Computed values

With transition-state theory on r²SCAN+rVV10 (no better than guessing on published processes), we obtain for the initial uptake of HfI4 after the inhibitor acetylacetone (enol) (100 Pa; a layer with a one-molecule gap in each cell wherever it stays) on bare Cu(111) vs. a-HfO2 (6.7 OH/nm²) (precursor at 10 Pa) (remark: this method missed its lab check on sticking probabilities; first steps on ideal surfaces, not a film's selectivity; one patch of a glass that a learned potential made; this approach missed its lab check on selectivity; uptake on Cu(111) may be too high; uptake on HfO2 is rough) a log10 of the ratio of the uptake rate on Cu(111) to that on HfO2 at 250 °C of 3.8 and a log10 of the ratio of the uptake rate on Cu(111) to that on HfO2 at 350 °C of 4.1.